Computed values

With DFT-r2SCAN, we obtain for ZnSr<sub>2</sub>O<sub>3</sub> in Pnma a F<sub>vib</sub>(50 K) of 48 meV per atom, a F<sub>vib</sub>(100 K) of 46 meV per atom, a F<sub>vib</sub>(200 K) of 33 meV per atom, a F<sub>vib</sub>(298 K) of 12 meV per atom, a F<sub>vib</sub>(600 K) of -94 meV per atom and a F<sub>vib</sub>(1000 K) of -293 meV per atom.
With DFT-r2SCAN, we obtain for ScGe<sub>2</sub> in Cmcm a F<sub>vib</sub>(50 K) of 30 meV per atom, a F<sub>vib</sub>(100 K) of 27 meV per atom, a F<sub>vib</sub>(200 K) of 9 meV per atom, a F<sub>vib</sub>(298 K) of -21 meV per atom, a F<sub>vib</sub>(600 K) of -153 meV per atom and a F<sub>vib</sub>(1000 K) of -389 meV per atom.
Calculations on Hf<sub>2</sub>K<sub>2</sub>O<sub>5</sub> in Pnna with DFT-r2SCAN yield a F<sub>vib</sub>(50 K) of 55 meV per atom, a F<sub>vib</sub>(100 K) of 52 meV per atom, a F<sub>vib</sub>(200 K) of 39 meV per atom, a F<sub>vib</sub>(298 K) of 18 meV per atom, a F<sub>vib</sub>(600 K) of -86 meV per atom and a F<sub>vib</sub>(1000 K) of -280 meV per atom.
With DFT-r2SCAN, we obtain for Ga-1212 (GaCu<sub>2</sub>YSr<sub>2</sub>O<sub>7</sub>) a F<sub>vib</sub>(50 K) of 55 meV per atom, a F<sub>vib</sub>(100 K) of 53 meV per atom, a F<sub>vib</sub>(200 K) of 42 meV per atom, a F<sub>vib</sub>(298 K) of 22 meV per atom, a F<sub>vib</sub>(600 K) of -77 meV per atom and a F<sub>vib</sub>(1000 K) of -265 meV per atom.
Calculations on In3GaN4 in Cm with DFT-r2SCAN yield a F<sub>vib</sub>(50 K) of 65 meV per atom, a F<sub>vib</sub>(100 K) of 63 meV per atom, a F<sub>vib</sub>(200 K) of 52 meV per atom, a F<sub>vib</sub>(298 K) of 34 meV per atom, a F<sub>vib</sub>(600 K) of -57 meV per atom and a F<sub>vib</sub>(1000 K) of -233 meV per atom.
With DFT-r2SCAN, we obtain for Mn<sub>3</sub>Si in Fm-3m a F<sub>vib</sub>(50 K) of 46 meV per atom, a F<sub>vib</sub>(100 K) of 44 meV per atom, a F<sub>vib</sub>(200 K) of 34 meV per atom, a F<sub>vib</sub>(298 K) of 14 meV per atom, a F<sub>vib</sub>(600 K) of -88 meV per atom and a F<sub>vib</sub>(1000 K) of -281 meV per atom.
With DFT-r2SCAN, we obtain for ZnAs in P-1 a F<sub>vib</sub>(50 K) of 27 meV per atom, a F<sub>vib</sub>(100 K) of 21 meV per atom, a F<sub>vib</sub>(200 K) of -2 meV per atom, a F<sub>vib</sub>(298 K) of -36 meV per atom, a F<sub>vib</sub>(600 K) of -185 meV per atom and a F<sub>vib</sub>(1000 K) of -441 meV per atom.
With r2SCAN+rVV10, we obtain for KBaPS4 in Pnma a F<sub>vib</sub>(50 K) of 39 meV per atom, a F<sub>vib</sub>(100 K) of 34 meV per atom, a F<sub>vib</sub>(200 K) of 13 meV per atom, a F<sub>vib</sub>(298 K) of -17 meV per atom, a F<sub>vib</sub>(600 K) of -150 meV per atom and a F<sub>vib</sub>(1000 K) of -385 meV per atom.
Calculations on KNbO(P2O7) in P21/c with DFT-r2SCAN yield a F<sub>vib</sub>(50 K) of 87 meV per atom, a F<sub>vib</sub>(100 K) of 85 meV per atom, a F<sub>vib</sub>(200 K) of 75 meV per atom, a F<sub>vib</sub>(298 K) of 58 meV per atom, a F<sub>vib</sub>(600 K) of -26 meV per atom and a F<sub>vib</sub>(1000 K) of -188 meV per atom.
With DFT-r2SCAN, we obtain for MnZn<sub>3</sub>S<sub>4</sub> in P3m1 a F<sub>vib</sub>(50 K) of 39 meV per atom, a F<sub>vib</sub>(100 K) of 35 meV per atom, a F<sub>vib</sub>(200 K) of 19 meV per atom, a F<sub>vib</sub>(298 K) of -7 meV per atom, a F<sub>vib</sub>(600 K) of -129 meV per atom and a F<sub>vib</sub>(1000 K) of -349 meV per atom.
With r2SCAN+rVV10, we obtain for Ca(SCN)<sub>2</sub>·4H<sub>2</sub>O in P3<sub>2</sub>21 a F<sub>vib</sub>(50 K) of 174 meV per atom, a F<sub>vib</sub>(100 K) of 172 meV per atom, a F<sub>vib</sub>(200 K) of 164 meV per atom, a F<sub>vib</sub>(298 K) of 149 meV per atom, a F<sub>vib</sub>(600 K) of 75 meV per atom and a F<sub>vib</sub>(1000 K) of -67 meV per atom.
Calculations on Ga<sub>2</sub>CoS<sub>4</sub> in I-42m with DFT-r2SCAN yield a F<sub>vib</sub>(50 K) of 43 meV per atom, a F<sub>vib</sub>(100 K) of 40 meV per atom, a F<sub>vib</sub>(200 K) of 26 meV per atom, a F<sub>vib</sub>(298 K) of 2 meV per atom, a F<sub>vib</sub>(600 K) of -112 meV per atom and a F<sub>vib</sub>(1000 K) of -321 meV per atom.
Calculations on V<sub>2</sub>MgO<sub>2</sub>F<sub>6</sub> in P1 with r2SCAN+U yield a F<sub>vib</sub>(50 K) of 64 meV per atom, a F<sub>vib</sub>(100 K) of 62 meV per atom, a F<sub>vib</sub>(200 K) of 52 meV per atom, a F<sub>vib</sub>(298 K) of 35 meV per atom, a F<sub>vib</sub>(600 K) of -55 meV per atom and a F<sub>vib</sub>(1000 K) of -230 meV per atom.
With DFT-r2SCAN, we obtain for SnCaO<sub>2</sub>S in P4mm a F<sub>vib</sub>(50 K) of 55 meV per atom, a F<sub>vib</sub>(100 K) of 53 meV per atom, a F<sub>vib</sub>(200 K) of 43 meV per atom, a F<sub>vib</sub>(298 K) of 24 meV per atom, a F<sub>vib</sub>(600 K) of -73 meV per atom and a F<sub>vib</sub>(1000 K) of -259 meV per atom.
Calculations on Be<sub>4</sub>BaLi<sub>2</sub>O<sub>6</sub> in P4/ncc with DFT-r2SCAN yield a F<sub>vib</sub>(50 K) of 92 meV per atom, a F<sub>vib</sub>(100 K) of 91 meV per atom, a F<sub>vib</sub>(200 K) of 86 meV per atom, a F<sub>vib</sub>(298 K) of 75 meV per atom, a F<sub>vib</sub>(600 K) of 12 meV per atom and a F<sub>vib</sub>(1000 K) of -123 meV per atom.
With DFT-r2SCAN, we obtain for Li<sub>2</sub>U<sub>3</sub>O<sub>15</sub>P<sub>2</sub> in I4<sub>1</sub>/amd a F<sub>vib</sub>(50 K) of 77 meV per atom, a F<sub>vib</sub>(100 K) of 75 meV per atom, a F<sub>vib</sub>(200 K) of 64 meV per atom, a F<sub>vib</sub>(298 K) of 46 meV per atom, a F<sub>vib</sub>(600 K) of -43 meV per atom and a F<sub>vib</sub>(1000 K) of -215 meV per atom.
With DFT-r2SCAN, we obtain for Ru<sub>2</sub>CaP<sub>2</sub> in I4/mmm a F<sub>vib</sub>(50 K) of 45 meV per atom, a F<sub>vib</sub>(100 K) of 43 meV per atom, a F<sub>vib</sub>(200 K) of 31 meV per atom, a F<sub>vib</sub>(298 K) of 9 meV per atom, a F<sub>vib</sub>(600 K) of -98 meV per atom and a F<sub>vib</sub>(1000 K) of -298 meV per atom.
With DFT-r2SCAN, we obtain for Ba3CaIr2O9 in C2/c a F<sub>vib</sub>(50 K) of 53 meV per atom, a F<sub>vib</sub>(100 K) of 50 meV per atom, a F<sub>vib</sub>(200 K) of 36 meV per atom, a F<sub>vib</sub>(298 K) of 14 meV per atom, a F<sub>vib</sub>(600 K) of -94 meV per atom and a F<sub>vib</sub>(1000 K) of -294 meV per atom.
With DFT-r2SCAN, we obtain for In<sub>2</sub>SrN<sub>2</sub> in P6<sub>3</sub>/mmc a F<sub>vib</sub>(50 K) of 46 meV per atom, a F<sub>vib</sub>(100 K) of 44 meV per atom, a F<sub>vib</sub>(200 K) of 30 meV per atom, a F<sub>vib</sub>(298 K) of 6 meV per atom, a F<sub>vib</sub>(600 K) of -105 meV per atom and a F<sub>vib</sub>(1000 K) of -310 meV per atom.
Calculations on MgB<sub>12</sub>C<sub>2</sub> in Imma with DFT-r2SCAN yield a F<sub>vib</sub>(50 K) of 133 meV per atom, a F<sub>vib</sub>(100 K) of 133 meV per atom, a F<sub>vib</sub>(200 K) of 131 meV per atom, a F<sub>vib</sub>(298 K) of 127 meV per atom, a F<sub>vib</sub>(600 K) of 91 meV per atom and a F<sub>vib</sub>(1000 K) of -1 meV per atom.
Calculations on CuMg<sub>2</sub> in Fddd with DFT-r2SCAN yield a F<sub>vib</sub>(50 K) of 34 meV per atom, a F<sub>vib</sub>(100 K) of 31 meV per atom, a F<sub>vib</sub>(200 K) of 15 meV per atom, a F<sub>vib</sub>(298 K) of -12 meV per atom, a F<sub>vib</sub>(600 K) of -136 meV per atom and a F<sub>vib</sub>(1000 K) of -361 meV per atom.
Calculations on NaYP2O7 in P21 with DFT-r2SCAN yield a F<sub>vib</sub>(50 K) of 88 meV per atom, a F<sub>vib</sub>(100 K) of 86 meV per atom, a F<sub>vib</sub>(200 K) of 76 meV per atom, a F<sub>vib</sub>(298 K) of 61 meV per atom, a F<sub>vib</sub>(600 K) of -20 meV per atom and a F<sub>vib</sub>(1000 K) of -179 meV per atom.
With r2SCAN+U, we obtain for Ba4NiO6 in R-3c a F<sub>vib</sub>(50 K) of 46 meV per atom, a F<sub>vib</sub>(100 K) of 43 meV per atom, a F<sub>vib</sub>(200 K) of 29 meV per atom, a F<sub>vib</sub>(298 K) of 5 meV per atom, a F<sub>vib</sub>(600 K) of -107 meV per atom and a F<sub>vib</sub>(1000 K) of -314 meV per atom.
With r2SCAN+U, we obtain for CoPtF6 in P-31c a F<sub>vib</sub>(50 K) of 57 meV per atom, a F<sub>vib</sub>(100 K) of 55 meV per atom, a F<sub>vib</sub>(200 K) of 43 meV per atom, a F<sub>vib</sub>(298 K) of 24 meV per atom, a F<sub>vib</sub>(600 K) of -74 meV per atom and a F<sub>vib</sub>(1000 K) of -260 meV per atom.